With DFT (PBE), we obtain for GeSi3O8 in Immm (remark: doubtful: it includes the strain energy of another functional's geometry) an enthalpy of formation of -2.27 eV per atom. Calculations on VSn2S6 in P-3m1 with HSEsol yield a net spin moment of 0.11 μB/atom. Calculations on LiIr2Tl in P63/mmc with SevenNet-l3i5 (machine-learned potential) yield a min. optical phonon freq. at Γ (imag. as negative) of 24.58 1/cm. Calculations on Au3Ag2In2Sn2 in Imm2 (biaxially strained by -0.75% in the (100) plane) with DFT (PBE) yield a volume per atom of 23.6 Å^3/atom.